Simulation summary

With PET-MAD-S 1.6 (machine-learned potential), we obtain for SnGeSb4Se8 (Cm) (remark: without LO-TO splitting) a highest Γ-point phonon frequency of 216 cm-1.